First-principles data

We ran r²SCAN+rVV10 on one adsorbed Ta atom on an Mg(0001) substrate and found that its shortest distance to an Mg atom at the most stable adsorption site is 2.76 Å, its adatom z coordinate at its ground-state site, with the clean surface's topmost atom at z = 0 is 1.83 Å and its unsigned Hirshfeld spin moment of the adatom in its ground-state adsorption site is 3.28 μ_B.